Simulation summary

Mg3InHf4Co6 in Pm, No. 6
functional: GGA-PBEsol
formation enthalpy: -0.09 eV atom⁻¹